{"compound": "Re", "space_group": "P63/mmc", "system": "Mn migration by the vacancy mechanism, on Re's site, paired with a vacancy of Re", "method": "RPBE on r²SCAN geometries", "magnetic moment of Mn in the lowest-energy state [Bohr magnetons]": 2.14}